Computed values

amorphous SiO2 with 4.1 × 10¹⁴ Si-CH3 groups/cm², etch step (*O)3Si(CH3) + HF(g) → (*O)2SiF(CH3) + *OH (HF breaking the Si-O back bond), at the Si that starts bonded to O at 1.61, O at 1.64, O at 1.66 and C at 1.84 Å, whose 1.66 Å bond breaks, 1.45 nm² cell by RPBE//r2SCAN+rVV10 (remark: not checked against measurements; may include the release of crowding strain; one patch of a glass that a learned potential made; one site of one small amorphous model) => ΔE_rxn from isolated reactants to product -1.70 eV
F-covered Ru(0001) (1.0 F atoms per nm² on the terrace), etch step *RuF + *F → RuF2(g) (the Ru is an adatom, and takes F from the terrace), 1.01 nm² cell by RPBE//r2SCAN+rVV10 (remark: not checked against measurements; the open-shell product is less sure) => E_rxn to the isolated products 3.31 eV, desorption energy of the product molecule 2.97 eV
the reaction SiF(CH3)2* → SiFCH3* + CH3* on W(110) by optB88-vdW//rev-vdW-DF2 (remark: not checked against measurements) => reaction energy at infinite separation of the adsorbed species -0.32 eV
reaction Sc(C2H5)Cl2* + H* → ScCl2* + C2H6* on the Al/Sc-terminated Al3Sc(111) surface by optB88-vdW//rev-vdW-DF2 (remark: this method puts whole depositions too far uphill) => reaction energy at infinite separation of the adsorbed species 0.01 eV
reaction MoO(PhEt)* → MoO* + PhEt* on Mo(110), PhEt: ethylbenzene by r2SCAN+rVV10//rev-vdW-DF2 (remark: this method puts whole depositions too far uphill) => reaction energy at infinite separation of the adsorbed species 0.30 eV
otherwise clean GaN(10-10) surface, reaction OH* → O* + H* (decomposition of an adsorbed fragment; the group's H moves to a surface N atom that is three or more bonds from its site, and its O atom bonds to a surface Ga atom that is two bonds from its site) at two bonded surface atoms (Ga-OH and N-H), 1.32 nm² cell by r2SCAN+rVV10 (remark: not checked against measurements) => energy change of the reaction 0.81 eV, ΔEr (product at best site found) 0.34 eV
hydroxylated (010) surface of β-Ga2O3 with terminal and bridging OH densities of 5.8 and 5.8 nm⁻², respectively, reaction O-H* + Hf(NMe2)4 → O-Hf(NMe2)3* + HNMe2 (first ligand exchange), 1.37 nm² cell by RPBE//r2SCAN+rVV10 (remark: not checked against measurements) => reaction energy for the lowest-energy site found, between separated reactants and separated products 0.13 eV
elementary step H2* + I* → HI* + H* on TaSi2(10-12) with Si termination by RPBE//rev-vdW-DF2 (remark: not checked against measurements; the surface itself rearranges) => reaction energy at infinite separation of the adsorbed species 0.81 eV
elementary step SiCl3* + * → SiCl2* + Cl* on Rh(111) by r2SCAN+rVV10//rev-vdW-DF2 (remark: not checked against measurements; the slab's lower magnetic state isn't used) => reaction energy at infinite separation of the adsorbed species -0.82 eV
reaction Ni(tmeda)* → Ni* + tmeda* on Ni-terminated δ-Ni2Si(100) (axes b < a < c), tmeda: tetramethylethylenediamine by optB88-vdW//rev-vdW-DF2 (remark: this method puts whole depositions too far uphill) => reaction energy at infinite separation of the adsorbed species 0.05 eV
hybrid organosilica glass (SiCOH) with CH2 substituted for one in four bridging oxygens (simulation cell Si32C16O48H32), reaction Si-C + HF → Si-F + H-C of one molecule with one Si-C bond, at one 1.85 Å bond picked for a low transition state, with the attacked Si bonded to 2 O and 2 C, and the leaving C to 2 H and 2 Si at angles of 107°, 108° and 120° to the bond by r2SCAN on r2SCAN+rVV10 geometries (remark: the same calculation in r2SCAN+rVV10 missed its lab check on reaction energies; the glass is a bond-switching model) => ΔEr with respect to the isolated gas molecule and the empty glass host (exothermic if < 0) -1.48 eV
amorphous Si3N4 with surface densities of 4.3 NH2 and 4.3 NH per nm², reaction N-H* + Ru(tmm)(CO)3 → N-Ru(CO)3(tmm·H)* (Ru(tmm)(CO)3 = tricarbonyl(trimethylenemethane)ruthenium) at a full inhibitor layer of pivalic acid (bound by tBuCOOH + NH2* → C5H9O2* + NH3; 3.4 per nm²), less one molecule per cell,, 1.16 nm² cell by r2SCAN+rVV10 (remark: not checked against measurements; its edge-sharing tetrahedra may be unusually reactive; one patch of a glass that a learned potential made; the slab has a lower form) => E(adsorbed products) − E(separated reactants) 1.09 eV
otherwise clean Si(001)-(2×1) with a Ge top layer, reaction SiHCl* → Si* + HCl(g) (elimination from an adsorbed fragment; the group's Cl leaves with one of its own H atoms) bridging neighbouring atoms of two dimers in one row (Ge and Ge), 2.36 nm² cell by HSE06-D3(BJ)//r2SCAN+rVV10 (remark: not checked against measurements; the initial surface has a lower form) => energy of reaction to the separated products 1.72 eV
wz-CoO(0001) with 5.7 bridging OH nm⁻², as a model of the native oxide on cobalt, reaction Hacac → acac* + H* (by O-H scission; Hacac = acetylacetone (enol)), 1.40 nm² cell by rev-vdW-DF2//r2SCAN+rVV10 (remark: not checked against measurements; this method nearly closes the oxide's gap) => E(adsorbed products) − E(separated reactants) -1.50 eV
H-covered diamond(001)-2×1, reaction H* + H* → H2(g) (recombinative desorption) at the two atoms of one dimer (C-H and C-H), 1.01 nm² cell by ωB97M-V//r2SCAN+rVV10 (remark: not checked against measurements) => energy of reaction to the separated products 3.94 eV, reaction energy to the adsorbed products, before desorption 3.86 eV, desorption energy E_des (gaseous product) 0.07 eV
Si(100)-2×1:H, with a single H on every dimer atom, reaction Si-H* + SiH2I2 → Si-I* + SiH3I, 1.18 nm² cell by rev-vdW-DF2//r2SCAN+rVV10 (remark: not checked against measurements) => E(adsorbed products) − E(separated reactants) -0.53 eV, overall energy change of reaction from isolated reactants to isolated products -0.28 eV, desorption energy E_des of the gas-phase product 0.25 eV